RbTaSCl4 (C2) by HSE06+D3 (remark: without LO-TO splitting) → maximum zone-center phonon frequency (no LO-TO splitting) 520 cm⁻¹
BaAgAsO4 (Cmcm) by N12 → volume 16.6 Å3/atom
GaAlS3 (R3c) by DFT-LDA → frequency of the lowest Γ-point optical mode (negative values denote imaginary frequencies) 108.9 cm⁻¹
Pb3ZnSTe3 (R3m) by GGA-PBEsol → frequency of the lowest Γ-point optical mode (negative values denote imaginary frequencies) 33.72 cm⁻¹
LT-TiPtGe, +2% strain applied along the [111] axis by GGA-PBEsol → calculated smallest direct gap 1.734 eV
Y4Cu3AgSn2 (Cm) by SevenNet-0 (machine-learned potential) → enthalpy of formation -0.49 eV/atom
CsYIn2Br3Cl3 (P1) by MS1 → mixing energy relative to CsYIn2Cl6 and CsYIn2Br6 in the R3 structure -1.325 meV/atom
BaIrRhO6 (P312), -0.5% strain applied along the [0001] axis by PBEsol+DMFT → largest long-lived d-shell local moment in the paramagnetic state 0.052 μB, largest instantaneous d-shell moment m_inst 1.276 μB, quasiparticle mass renormalization 1.012
Nb4N5 (I4/m), -0.75% strain applied along the [100] axis by MACE-MPA-0 (machine-learned potential) → ΔE vs. the undeformed cell 0.588 meV/atom, axial stress under uniaxial loading (tensile positive) -2.195 GPa
K2CdTiO4 (I-4) by DD-r²SCANH → calculated Eg 6.13 eV
CsGeO6I (P312) by r²SCAN (remark: doubtful) → direction-averaged hole mass mh (harmonic mean) 2.868 m₀
Sn3SeTeS (C2) by N12 (remark: doubtful: the cells may differ in a second way, such as a distortion that only some of them made, so their differences needn't come from the stated change) → highest zone-center phonon frequency of the computed cell 183.4 cm⁻¹
SnAs3 (Pmm2) by r²SCAN → volume 23.3 Å3/atom
GaAl4Sb3As2 (R3m) by HSE → volume 26.8 Å3/atom
Sr2Mg2PdPtSi4 (C222) by TM → electronic density of states near the Fermi level (within about 0.4 eV) 0.349 states/eV per atom, mixing energy relative to SrMgPdSi2 and SrMgPtSi2 in the I-4m2 structure -1.032 meV/atom
hcp Co (P63/mmc), -1% uniaxial strain along [1-100] by r²SCAN (remark: doubtful: the result may have an error that comes from the set-up or the analysis; without LO-TO splitting) → maximum zone-center phonon frequency (no LO-TO splitting) 131 cm⁻¹